Within B3LYP-D4/C-PCM, the second TS of HF-promoted hydrolytic Si–O bond scission in aqueous Si(OSiH₃)(OH)₂-OSiH₃ (a molecular model of SiO₂) (3 further explicit waters, etchant at 1 mol/L, associative path; at this point: 3 H transfers) is found to have a Si–O_LG distance (LG: leaving group) of 1.658 angstrom and an absolute value of the imaginary frequency of 550 1/cm. the second intermediate in the aqueous cleavage of the Si-O bond of SiH3-OSiH3 (a cluster model of hydrogen silsesquioxane) by HF (3 further explicit waters, etchant at 1 mol/L, associative path; at this point: adduct) was studied in B3LYP-D4/C-PCM, where its Si–O_LG distance (LG: leaving group) equals 2.246 angstrom, its Si–F bond distance (new bond) equals 1.695 angstrom and its angle between the newly bound group and the leaving group at the reaction center equals 178 °. the third transition state in the aqueous cleavage of the Si-O bond of Si(OH)3-OHf(OH)3 (a cluster model of a silicate of Hf) by water (helped by H3PO4) (3 further explicit waters, etchant at 1 mol/L, associative path; at this point: Si-O breaks) was studied in B3LYP-D4/C-PCM, where its Si–O_LG distance (LG: leaving group) equals 2.309 angstrom and its absolute value of the imaginary frequency equals 152 1/cm. Within B3LYP-D4/C-PCM, the first transition state in the aqueous cleavage of the Si-O bond of Si(OH)3-OGe(OH)3 (a cluster model of SiGe's oxide) by water (3 further explicit waters, in pure water, associative path; at this point: Si-O forms) is found to have a Si–O_LG distance (LG: leaving group) of 1.635 angstrom, an absolute value of the imaginary frequency of 145 1/cm, a Si-O distance (forming bond) of 2.261 angstrom and an angle θ between the incipient bond and the bond to the leaving group (LG) of 84 °. Within B3LYP-D4/C-PCM, the intermediate in the aqueous cleavage of the Si-O bond of Si(OSiH3)2(NH2)-OSiH3 (a cluster model of silicon oxynitride) by water (3 further explicit waters, in pure water, associative path; at this point: adduct) is found to have a Si–O_LG distance (LG: leaving group) of 1.687 angstrom. the second transition state in the aqueous cleavage of the Si-O bond of SiF2-O in the ring SiF2O(SiH2O)2 (a cluster model of strained SiO2) by OH⁻ (3 further explicit waters, etchant at 1 mol/L, associative path; at this point: Si-O breaks) was studied in B3LYP-D4/C-PCM, where its Si–O_LG distance (LG: leaving group) equals 2.405 angstrom and its absolute value of the imaginary frequency equals 90 1/cm. Within B3LYP-D4/C-PCM, the intermediate in the aqueous cleavage of the Si-O bond of Si(CH2Cl)(OH)2-OSiH3 (a cluster model of a low-k film or a silane's monolayer) by acid hydrolysis with H3O⁺ (3 further explicit waters, etchant at 1 mol/L, associative path; at this point: adduct) is found to have a Si–O_LG distance (LG: leaving group) of 1.874 angstrom. Within B3LYP-D4/C-PCM, TS2 of the aqueous SiF₃-OSi(OH)₃ + H₃PO₄ + H₃O⁺ reaction (Si–O cleavage, cluster model of SiO₂) (3 further explicit waters, etchant at 1 mol/L, its parts already together, associative path; at this point: Si-O forms) is found to have a Si–O_LG distance (LG: leaving group) of 1.688 angstrom, an absolute value of the imaginary frequency of 64 1/cm, a Si-O distance (forming bond) of 2.784 angstrom and an angle θ between the incipient bond and the bond to the leaving group (LG) of 76 °. Within B3LYP-D4/C-PCM, aqueous Si(OH)2-O in the ring Si(OH)2O(SiH2O)4 (starting structure, before any attack on the bond at the dash) is found to have a Si–O_LG distance (LG: leaving group) of 1.628 angstrom. Within B3LYP-D4/C-PCM, the third intermediate in the aqueous cleavage of the Si-O bond of SiF2-O in the ring SiF2O(SiH2O)4 (a cluster model of SiO2) by HF2⁻ (3 further explicit waters, etchant at 1 mol/L, associative path; at this point: adduct) is found to have a Si–O_LG distance (LG: leaving group) of 1.928 angstrom. Within B3LYP-D4/C-PCM, the first transition state in the aqueous cleavage of the Si-O bond of Si(CH2Cl)(OH)2-OSiH3 (a cluster model of a low-k film or a silane's monolayer) by acid hydrolysis with H3O⁺ (3 further explicit waters, etchant at 1 mol/L, associative path; at this point: Si-O forms and H transfer) is found to have a Si–O_LG distance (LG: leaving group) of 1.813 angstrom, an absolute value of the imaginary frequency of 509 1/cm, a Si-O distance (forming bond) of 1.985 angstrom and an angle θ between the incipient bond and the bond to the leaving group (LG) of 178 °. Within B3LYP-D4/C-PCM, the second transition state in the aqueous cleavage of the Si-O bond of Si(CH3)(OH)2-OSiH3 (a cluster model of a low-k organosilicate) by NH3 (3 further explicit waters, etchant at 1 mol/L, associative path; at this point: Si-O breaks) is found to have a Si–O_LG distance (LG: leaving group) of 2.648 angstrom and an absolute value of the imaginary frequency of 102 1/cm. Within B3LYP-D4/C-PCM, the first transition state in the aqueous cleavage of the Si-O bond of Si(OH)2F-OSi(OH)3 (a cluster model of SiO2) by H2O2 (keeping its O-O bond) (3 further explicit waters, etchant at 1 mol/L, associative path; at this point: Si-O forms and H transfer) is found to have a Si–O_LG distance (LG: leaving group) of 1.659 angstrom, an absolute value of the imaginary frequency of 491 1/cm, a Si-O distance (forming bond) of 1.948 angstrom and an angle θ between the incipient bond and the bond to the leaving group (LG) of 85 °. the second transition state in the aqueous cleavage of the Si-O bond of Si(CH3)2F-OSiH3 (a cluster model of a low-k organosilicate) by acid hydrolysis with H3O⁺ (3 further explicit waters, etchant at 1 mol/L, associative path; at this point: Si-O breaks) was studied in B3LYP-D4/C-PCM (remark: a structure keeps a stray imaginary mode), where its Si–O_LG distance (LG: leaving group) equals 2.306 angstrom and its absolute value of the imaginary frequency equals 87 1/cm. Within B3LYP-D4/C-PCM, the TS1 structure for attack of HF on Si(OSiH₃)F₂-OSiH₃ (a molecular model of SiO₂) leading to Si–O cleavage in water (no further explicit waters, etchant at 1 mol/L, associative path; at this point: Si-F forms and H transfer) is found to have a Si–O_LG distance (LG: leaving group) of 1.706 angstrom, an absolute value of the imaginary frequency of 861 1/cm, a Si-F distance (forming bond) of 2.059 angstrom and an angle θ between the incipient bond and the bond to the leaving group (LG) of 70 °. Within B3LYP-D4/C-PCM, the third transition state in the aqueous cleavage of the Si-O bond of SiF3-OSiH3 (a cluster model of SiO2) by OH⁻ with N(CH3)4⁺ (3 further explicit waters, etchant at 1 mol/L, its parts already together, associative path; at this point: 2 H transfers) is found to have a Si–O_LG distance (LG: leaving group) of 1.880 angstrom and an absolute value of the imaginary frequency of 430 1/cm. the first transition state in the aqueous cleavage of the Si-O bond of Si(OH)3-OCH3 (a cluster model of deposited SiO2) by HF (3 further explicit waters, etchant at 1 mol/L, associative path; at this point: Si-F forms) was studied in B3LYP-D4/C-PCM, where its Si–O_LG distance (LG: leaving group) equals 1.667 angstrom, its absolute value of the imaginary frequency equals 186 1/cm, its Si-F distance (forming bond) equals 2.211 angstrom and its angle θ between the incipient bond and the bond to the leaving group (LG) equals 179 °. the first intermediate in the aqueous cleavage of the Si-O bond of SiF2-O in the ring SiF2O(SiH2O)2 (a cluster model of strained SiO2) by water (3 further explicit waters, in pure water, associative path; at this point: adduct) was studied in B3LYP-D4/C-PCM, where its Si–O_LG distance (LG: leaving group) equals 1.659 angstrom. the second transition state in the aqueous cleavage of the Si-O bond of Si(OH)3-OSiH3 (a cluster model of SiO2) by H2O2 (keeping its O-O bond) (3 further explicit waters, etchant at 1 mol/L, associative path; at this point: Si-O breaks and H transfer) was studied in B3LYP-D4/C-PCM, where its Si–O_LG distance (LG: leaving group) equals 2.423 angstrom and its absolute value of the imaginary frequency equals 112 1/cm. the second intermediate in the aqueous cleavage of the Si-O bond of Si(OSiH3)F2-OSiH3 (a cluster model of SiO2) by water (helped by H2PO4⁻) (3 further explicit waters, etchant at 1 mol/L, associative path; at this point: adduct) was studied in B3LYP-D4/C-PCM, where its Si–O_LG distance (LG: leaving group) equals 1.655 angstrom. Within B3LYP-D4/C-PCM, transition state 2 of the aqueous-phase Si(OSiH₃)F₂-OSiH₃ + H₃PO₄ reaction (Si–O scission, cluster model of SiO₂) (3 further explicit waters, etchant at 1 mol/L, associative path; at this point: 2 H transfers) is found to have a Si–O_LG distance (LG: leaving group) of 1.800 angstrom and an absolute value of the imaginary frequency of 547 1/cm. Within B3LYP-D4/C-PCM, the second intermediate in the aqueous cleavage of the Si-O bond of Si(OSiH3)2(OCH3)-OSiH3 (a cluster model of SiO2) by water (3 further explicit waters, in pure water, associative path; at this point: adduct) is found to have a Si–O_LG distance (LG: leaving group) of 1.757 angstrom. Within B3LYP-D4/C-PCM, the second transition state in the aqueous cleavage of the Si-O bond of Si(OH)2-O in the ring Si(OH)2O(SiH2O) (a cluster model of strained SiO2) by acid hydrolysis with H3O⁺ (3 further explicit waters, etchant at 1 mol/L, associative path; at this point: H transfer) is found to have a Si–O_LG distance (LG: leaving group) of 1.693 angstrom and an absolute value of the imaginary frequency of 429 1/cm. the fourth transition state in the aqueous cleavage of the Si-O bond of SiF3-OSiH3 (a cluster model of SiO2) by HF with HCl (3 further explicit waters, etchant at 1 mol/L, its parts already together, associative path; at this point: Si-O breaks and H transfer) was studied in B3LYP-D4/C-PCM, where its Si–O_LG distance (LG: leaving group) equals 3.356 angstrom and its absolute value of the imaginary frequency equals 56 1/cm.